Simulation summary

PBEsol (partly with r²SCAN force constants) + T-matrix and Boltzmann transport predicts that a F_i center in alpha-germanium (defects of charge -1 at 1 × 10²⁰ cm⁻³, no scattering by free electrons or holes) (remark: the same calculation in r2SCAN missed its lab check on dopants that give free carriers; the host's gap nearly or wholly closes in this functional) has a mean phonon-defect scattering rate at 0.5 THz (force-constant perturbation only) of 0.0076 ns⁻¹, a mean phonon-defect scattering rate at 1 THz (force-constant perturbation only) of 0.17 ns⁻¹, a mean phonon-defect scattering rate at 1.5 THz (force-constant perturbation only) of 8.9 ns⁻¹, a mean phonon-defect scattering rate at 2 THz (force-constant perturbation only) of 53 ns⁻¹, a mean phonon-defect scattering rate at 3 THz (force-constant perturbation only) of 27 ns⁻¹ and a mean phonon-defect scattering rate at 4 THz (force-constant perturbation only) of 4.2 ns⁻¹.